Simulation summary

Formula  System  Theory  new N-Sc bond length in the product [angstrom]  new H-N bond length in the product [angstrom]
clean GaN (10-10)  reaction NH3(g) → NH2* + H* (dissociative adsorption; NH2 goes to the Sc atom and H to the N atom) at two bonded surface atoms (bare Sc and bare N), 1.32 nm² simulation cell  r²SCAN+rVV10  2.00  1.02